Computed values

MoW$_{4}$Ta$_{2}$ (R$\bar{3}$m) by DFT-LDA (remark: doubtful: it includes the strain energy of another functional's geometry) → heat of formation -0.12 eV atom⁻¹
Mg2Sc2Cu3 (R-3m) by OFR2 → electronic DOS in a window of about ±0.2 eV centered on the Fermi energy 0.524 states/eV per atom